We ran DFT (PBEsol) on Ga2AsCl [Pmn21] (+3.38% shear strain between [001] and [010]) and found that its DOS within ~0.2 eV of EF is 0.056 states/eV per atom, its E(ε) − E(0) is 2.147 meV atom⁻¹ and its stress in shear is 0.956 GPa.